* a single Al adatom on bare RuO2(110), unreacted with the surface: DFT (PBEsol) (remark: the same calculation in r2SCAN+rVV10 missed its lab check; the slab's magnetism may be an artefact) binding energy against the free atom (positive if bound) 4.56 eV
* a single Nb adatom on Al(111), unreacted with the surface: DFT (PBEsol) (remark: the same calculation in r2SCAN+rVV10 missed its lab check; the program warned about an electronic state) binding energy against the free atom (positive if bound) 4.52 eV
* individual palladium atom on otherwise adsorbate-free silicon (100) with rows of buckled dimers forming a p(2×2) structure, no chemical reaction with the support: DFT (PBEsol) (remark: the same calculation in r2SCAN+rVV10 missed its lab check; an atom lies within the surface; the intact adatom is only metastable) binding energy against the free atom (positive if bound) 4.61 eV
* W/m-ZrO2(-111) (single adatom, clean surface), no chemical reaction with the support: r2SCAN+rVV10 (remark: this method missed its lab check; rests on an intact structure that is metastable against reacting with the surface) binding energy against the free atom (positive if bound) 2.45 eV
* Mn_1 on Ag(111), no chemical reaction with the support: DFT (PBEsol) (remark: the same calculation in r2SCAN+rVV10 missed its lab check) binding energy against the free atom (positive if bound) 2.30 eV
* single Zn adatom on a WS2 monolayer, no chemical reaction with the support: rev-vdW-DF2 (remark: the same calculation in r2SCAN+rVV10 missed its lab check) binding energy against the free atom (positive if bound) 0.15 eV